HISS+SOC run on monoclinic Ga₂InBaGe (100) in C2, 4.8-Å-thick slab finished: calculated electronic band gap = 0.00 eV
PBEsol+SOC run on RuIr2Co2 in P-3m1, (10-10) surface, 4.6 Å film finished: calculated electronic band gap = 0.00 eV
r2SCAN+rVV10 run on monoclinic Mo₂Hf₂C₃ in C2/m finished: calculated electronic band gap = 0.00 eV
HISS run on InAu2Sb in R-3m, (11-20) surface, 8.3 Å film finished: calculated electronic band gap = 0.00 eV
sX-LDA run on cubic LiI in Fm3̄m finished: calculated electronic band gap = 4.73 eV [measured: band gap 6.1 eV (NaCl structure)]
HSEsol run on rhombohedral HgCaI₂ (112̄0) in R3̄m, 11.0-Å-thick slab finished: calculated electronic band gap = 3.88 eV
DFT (PBEsol) run on hexagonal Ni₃Ru₅ (112̄0) in P6̄m2, 4.0-Å-thick slab finished: calculated electronic band gap = 0.00 eV
HSE12 run on AgSeSTaO7 in Ama2 finished: calculated electronic band gap = 4.29 eV
HSE12 run on monoclinic SnGaBa₂As (010) in P2₁/m, 9.2-Å-thick slab finished: calculated electronic band gap = 0.47 eV
GW (G₀W₀@PBEsol) run on monoclinic ordered ZnS₀.₆Se₀.₄ in C2 finished: calculated electronic band gap = 2.95 eV
optB86b-vdW run on AlZnPS, film with its surfaces parallel to the (112̄0) planes, thickness ≈ 13 Å, indices referred to the ordered cell, Sb substituted for the outermost P finished: calculated electronic band gap = 1.54 eV
DFT (PBEsol) run on trigonal AlIn₅As₆ (101̄0) in P31m, 6.4-Å-thick slab finished: calculated electronic band gap = 0.93 eV
DFT (PBEsol) run on Mo6NiRh in Pm-3 finished: calculated electronic band gap = 0.00 eV
HSE06 hybrid DFT run on rhombohedral In₂Sc₂S (112̄0) in R3̄m, 8.7-Å-thick slab finished: calculated electronic band gap = 0.00 eV
DFT (PBEsol) run on tetragonal Ni₂B in I4/mmm finished: calculated electronic band gap = 0.00 eV [measured: Ni2B (I4/mcm): band gap 0 eV (metallic, no gap)]
r2SCAN+D3(BJ) run on CaMg2InO in P4/mmm finished: calculated electronic band gap = 0.00 eV
r2SCAN+rVV10 run on rhombohedral AuCsF₆ in R3̄m finished: calculated electronic band gap = 2.89 eV
r2SCAN+SOC run on orthorhombic BiAu (010) in Fddd, 9.1-Å-thick slab finished: calculated electronic band gap = 0.00 eV
HISS run on hexagonal MoTe₂ in P6₃mc finished: calculated electronic band gap = 1.34 eV [measured: MoTe2 (2H): band gap 1.0 eV (approximate value)]
HISS run on orthorhombic AlCo₃Mn₂ (010) in Cmmm, 11.9-Å-thick slab finished: calculated electronic band gap = 0.00 eV
HSE06 hybrid DFT run on orthorhombic Rh₅W (010) in Amm2, 5.4-Å-thick slab finished: calculated electronic band gap = 0.00 eV
HISS run on tetragonal RhMnZr₂ (110) in P4/mmm, 11.3-Å-thick slab finished: calculated electronic band gap = 0.00 eV
HSE03 run on orthorhombic MnBaN₃ (100) in Cmcm, 8.3-Å-thick slab finished: calculated electronic band gap = 0.00 eV
WC run on Nb2IrPd, (110) film, about 8 Å thick finished: calculated electronic band gap = 0.00 eV
HSE06 hybrid DFT run on Ni2AuCuSn4 in P-3m1, (10-10) surface, 7.0 Å film finished: calculated electronic band gap = 0.00 eV
HSE06 hybrid DFT run on monoclinic LaAs₂ (010) in P2₁/c, 10.2-Å-thick slab finished: calculated electronic band gap = 0.00 eV
r2SCAN meta-GGA run on cubic Ir₂Si (110) in Fm3̄m, 11.9-Å-thick slab finished: calculated electronic band gap = 0.00 eV
DD-RSH-CAM run on monoclinic Ti₄MgCa₃O₁₂ in Pm finished: calculated electronic band gap = 5.07 eV
HSE06 hybrid DFT run on CaIr2In7 in I4/mmm finished: calculated electronic band gap = 0.00 eV
HSE06 hybrid DFT run on orthorhombic Pd₂ZrMg in Cmcm finished: calculated electronic band gap = 0.00 eV
DFT (PBEsol) run on orthorhombic Pt₂ScSi (010) in Cmcm, 14.6-Å-thick slab finished: calculated electronic band gap = 0.00 eV
HSE06 hybrid DFT run on Ba5SSe4 in Immm, (100) surface, 4.6 Å film finished: calculated electronic band gap = 3.18 eV